First-principles data

[r2SCAN on HSE06 geometries] zinc-blende GaAs in F-43m, Ga on As's site next to Ga on As's site, charge -1, spin 1/2, about C1 symmetry, nucleus: As with 4 Ga at 2.45 to 2.47 Å, 3.99 Å from the atom with the most spin (remark: sensitive to the k-mesh; rough, as it's sensitive to the k-mesh; the isotropic part lacks core polarization; in a test radical the isotropic part was over 25% off the all-electron value): ⁷⁵As isotropic hyperfine coupling constant a_iso = 29.1 MHz, ⁷⁵As dipolar hyperfine coupling A_dip (A∥ = A_iso + 2A_dip) = 16.5 MHz